ωB97X-D3(BJ) predicts that gaseous H2SO4 (name: sulfuric acid) has a Hirshfeld charge on each OH group of 0.02 e, a Hirshfeld charge on the S atom of 0.57 e and a Hirshfeld charge on each O atom that bears no H of -0.30 e.
ωB97X-D3(BJ) gives gaseous CO(OH)2 (name: carbonic acid) a Hirshfeld charge on each OH group of 0.04 e, a Hirshfeld charge on the C atom of 0.25 e and a Hirshfeld charge on the O atom that bears no H of -0.32 e.